Task: estimate the r2SCAN + spin-orbit coupling result for InCo2Ti3 in P4/mmm.
Answer: orbital moment of Co for c-axis magnetisation 0.038 μB and orbital moment per Co atom (M ∥ a) 0.037 μB

Task: estimate the r²SCAN result for BiZn2Rh5La2 in P4/mbm.
Answer: occupation n_3d per Zn atom 9.9, zinc 3d band centre (filled states only, Fermi level at zero) -7.31 eV, occupation n_6s per Bi atom 1.7, bismuth 6s band centre (filled states only, Fermi level at zero) -11.47 eV, occupation n_6p per Bi atom 3.3 and bismuth 6p band centre (filled states only, Fermi level at zero) -3.48 eV

Q: What does r2SCAN+rVV10 give for ZnLa2RaS5 in I4/mcm?
A: The occupation n_5d per La atom is 1.8, the occupation n_4f per La atom is 0.2, the occupied La 4f band centre relative to the VBM is -1.44 eV, the occupation n_3d per Zn atom is 10, the occupied Zn 3d band centre relative to the VBM is -6.38 eV and the occupation n_3p per S atom is 5.0.

Task: estimate the r²SCAN result for SnCdNa2 in P6_3/mmc.
Answer: optical reflectivity R at 450 nm 58 %, optical reflectivity R at 550 nm 55 %, optical reflectivity R at 633 nm 47 % and optical reflectivity R at 650 nm 47 %

Q: What does r2SCAN+rVV10 give for Sc2Se3 in P2_1/m?
A: The average volume per atom is 24.3 Å³/atom.

Q: What does r²SCAN give for Sn2PtZr6 in P-62m?
A: The NN Zr–Pt separation is 2.71 Å and the NN Zr–Sn separation is 3.03 Å.

Task: estimate the r²SCAN result for Hf2Mn2Si2C in C2/m.
Answer: Mn quadrupolar coupling constant CQ (absolute value) 28.5 MHz, highest zero-field quadrupole resonance frequency of the Mn nuclei 7.82 MHz, electric field gradient Vzz at Si 2.83 ×10²¹ V/m², Si quadrupolar asymmetry parameter ηQ 0.41, electric field gradient Vzz at C -2.44 ×10²¹ V/m² and C quadrupolar asymmetry parameter ηQ 0.32

Q: What does r²SCAN give for Fe2YGe2 in I4/mmm?
A: The imaginary part of the interband dielectric function at 3 eV is 10 and the imaginary part of the interband dielectric function at 5 eV is 9.4.

Q: What does r²SCAN give for MnSc2ZrS6 in R3?
A: The occupation n_3d per Mn atom is 5.3, the occupied Mn 3d band centre relative to the VBM is -2.60 eV, the occupation n_3d per Sc atom is 1.6, the occupation n_4d per Zr atom is 2.5, the occupation n_3p per S atom is 4.8 and the occupied S 3p band centre relative to the VBM is -2.57 eV.

Q: What does r²SCAN give for Zn6Ag6Ba in Immm?
A: The formation energy per atom is -0.11 eV per atom.

Task: estimate the r2SCAN+rVV10 result for BiInBa2As in P2_1/m.
Answer: formation energy per atom -0.96 eV per atom

Task: estimate the r2SCAN+rVV10 result for BiLa4Te2Se in P2/m.
Answer: ⟨q_Bader⟩(La) 1.52 e, ⟨q_Bader⟩(Bi) -1.64 e, ⟨q_Bader⟩(Te) -1.44 e and ⟨q_Bader⟩(Se) -1.56 e